r2SCAN predicts that the (0001) surface of Fe5Co2 (space group R-3m) (11.3 Å film) (remark: doubtful: it includes the strain energy of another functional's geometry) has a surface energy γ of 3.15 J m⁻².
AM05 gives a (110)-oriented surface of CoPt₅Ni₄ (space group P4/mmm) (7.6 Å thick film) (remark: doubtful: it includes the strain energy of another functional's geometry) a surface energy γ of 2.67 J m⁻².
LDA gives a (110)-oriented surface of Ir₂ZnGa (space group P4/mmm) (12.7 Å thick film) (remark: doubtful: it includes the strain energy of another functional's geometry) a surface energy γ of 2.26 J m⁻².
PET-MAD-S 1.6 (machine-learned potential) gives the (10-10) surface of Li2TlAsI6 (space group R-3) (8.3 Å film) a surface energy γ of 0.10 J m⁻².
mBEEF gives a (100)-oriented surface of HfNb₅C₄ (space group C2/m) (13.2 Å thick film) (remark: doubtful: it includes the strain energy of another functional's geometry) a surface energy γ of 2.12 J m⁻².
EAM (force field) gives a (110)-oriented surface of WPd₅Cu₄ (space group P4/mmm) (5.9 Å thick film) a surface energy γ of 1.69 J m⁻².
CHGNet 0.3.0 (machine-learned potential) gives a (001)-oriented surface of HgCd₂ (space group I4/mmm) (8.7 Å thick film) a surface energy γ of 0.16 J m⁻².
PBEsol gives the (10-10) surface of Sc2Rh3Ga (space group P-3m1) (11.4 Å film) a surface energy γ of 2.10 J m⁻².
N12 predicts that the (110) surface of V2MoMn (space group F-43m) (10.4 Å film) (remark: doubtful: it includes the strain energy of another functional's geometry) has a surface energy γ of 3.11 J m⁻².
r2SCAN+rVV10 predicts that a (001)-oriented surface of Fe₄Pd₄Ni (space group I4/mmm) (7.2 Å thick film) (remark: doubtful: it includes the strain energy of another functional's geometry) has a surface energy γ of 2.28 J m⁻².
r2SCAN+SOC gives the (11-20) surface of Sc2PBi (space group R-3m) (9.5 Å film) a surface energy γ of 1.20 J m⁻².
AM05 gives a (001)-oriented surface of cubic RuSe₂ (12.0 Å thick film) (remark: doubtful: it includes the strain energy of another functional's geometry) a surface energy γ of 1.13 J m⁻².
HSE06 predicts that the (100) surface of CsK2AsO4 (space group I-42m) (15.9 Å film) has a surface energy γ of 0.32 J m⁻².
HSE03 predicts that a (100)-oriented surface of Ti₂IrGe₂ (space group P4/mnc) (6.4 Å thick film) (remark: doubtful: it includes the strain energy of another functional's geometry) has a surface energy γ of 1.57 J m⁻².
HSE06 gives a (101)-oriented surface of V₄SiSb₂ (space group I4/mcm) (6.3 Å thick film) (remark: doubtful: it includes the strain energy of another functional's geometry) a surface energy γ of 1.62 J m⁻².
HSE06 gives the (010) surface of YWO4 (space group Cmmm) (3.4 Å film) (remark: doubtful: it includes the strain energy of another functional's geometry) a surface energy γ of 1.04 J m⁻².
MACE-MPA-0 (machine-learned potential) gives the (110) surface of IrCo2Al (space group P4/mmm) (5.5 Å film) a surface energy γ of 2.15 J m⁻².
r2SCAN predicts that a (11-20)-oriented surface of MgTlO₆I (space group P312) (5.2 Å thick film) has a surface energy γ of 1.11 J m⁻².
PET-OMat-S (machine-learned potential) predicts that a (001)-oriented surface of Rh₈Ni (space group I4/mmm) (7.5 Å thick film) has a surface energy γ of 2.36 J m⁻².
SevenNet-0 (machine-learned potential) predicts that a (11-20)-oriented surface of SrPtPdO₆ (space group P312) (10.4 Å thick film) has a surface energy γ of 0.94 J m⁻².
r2SCAN gives a (110)-oriented surface of Y₈Zn₂In (space group C2/m) (4.8 Å thick film) a surface energy γ of 1.09 J m⁻².
PBEsol gives the (111) surface of RhNi3 (space group Pm-3m) (8.2 Å film) a surface energy γ of 2.22 J m⁻².
PBEsol gives the (100) surface of Mg3Hg2Se5 (space group I-4m2) (6.4 Å film) a surface energy γ of 0.40 J m⁻².
BEEF-vdW gives a (11-20)-oriented surface of MgCd₄S₂Te₃ (space group R3m) (8.8 Å thick film) (remark: doubtful: it includes the strain energy of another functional's geometry) a surface energy γ of 0.25 J m⁻².
SevenNet-0 (machine-learned potential) gives a (001)-oriented surface of tetragonal CsReO₄ (space group I4₁/amd) (7.3 Å thick film) a surface energy γ of 0.13 J m⁻².
MS1 predicts that a (100)-oriented surface of GaAl₂PSb₂ (space group Imm2) (6.3 Å thick film) (remark: doubtful: it includes the strain energy of another functional's geometry) has a surface energy γ of 0.68 J m⁻².
LDA (VWN) gives a (110)-oriented surface of VMo (space group Pm-3m) (12.9 Å thick film) (remark: doubtful: it includes the strain energy of another functional's geometry) a surface energy γ of 3.12 J m⁻².
HSE06 predicts that a (100)-oriented surface of CaMgGa₂Al (space group I-4m2) (4.2 Å thick film) (remark: doubtful: it includes the strain energy of another functional's geometry) has a surface energy γ of 0.92 J m⁻².
HSE03 gives a (110)-oriented surface of CaMg₅La₄ (space group P4/mmm) (11.1 Å thick film) (remark: doubtful: it includes the strain energy of another functional's geometry) a surface energy γ of 0.77 J m⁻².
HISS gives a (100)-oriented surface of NbNi₂Al₅ (space group I4/mmm) (7.9 Å thick film) (remark: doubtful: it includes the strain energy of another functional's geometry) a surface energy γ of 1.95 J m⁻².
AM05 predicts that a (010)-oriented surface of ZrInSb₂ (space group Amm2) (4.0 Å thick film) (remark: doubtful: it includes the strain energy of another functional's geometry) has a surface energy γ of 0.86 J m⁻².
SCAN gives the (001) surface of NaHF2 (space group Pnnm) (8.6 Å film) (remark: doubtful: it includes the strain energy of another functional's geometry) a surface energy γ of 0.37 J m⁻².